{"compound": "In-site Zn near the a-HfO2/a-In2O3 interface", "system": "3.1 Å from interface 1 on the amorphous In2O3 side", "method": "r2SCAN meta-GGA", "remark": "one site in one model; a metastable level in HSE06; the glass itself may hold the carrier; includes a wider rearrangement of the stack; involves a charge at which the stack's own anions bond to each other; the same calculation in HSE06 missed its lab check", "(+1/0) charge transition level above the VBM of amorphous In2O3 [eV]": 0.87}